First-principles data

LDA (VWN) predicts that a 2D sheet of TaS2 (bilayer, 180° twist, S above a hollow site) has a density of states within about 0.2 eV of the Fermi level of 0.745 states/eV per atom.